HSE06 predicts that an N vacancy with added Cl near the Al2SiO5/GaN(0001) interface (1.5 Å into the GaN from interface 1, the Ga face, (0001), of GaN against Al2SiO5) (remark: one site in one model; the defect moves or rebonds away from this site; includes a wider rearrangement of the stack; not checked against measurements) has a ΔE_rxn for passivation at EF = (EC + EV)/2 of GaN (molecular Cl2 reservoir, negative = exothermic) of 0.43 eV and a passivation energy using HCl, liberating 1/2 H2, negative when exothermic, with EF at gap centre of GaN of 1.41 eV.

HSE06 predicts that Cl added to a Si dangling bond backed by two C and one N, near the interface between nitrided SiO2 and the (11-20) face of 4H-SiC (0.7 Å into the 4H-SiC from interface 2) (remark: one site in one model; the site was built around H, so may be tight; a lower structure may be missing; not checked against measurements) has an energy of the passivation reaction with atoms taken from or returned to Cl2 molecules, for a Fermi level in the middle of the 4H-SiC band gap (negative when exothermic) of -2.56 eV and a passivation reaction energy (negative if exothermic) from HCl, releasing 1/2 H2, Fermi level at mid-gap of 4H-SiC of -1.58 eV.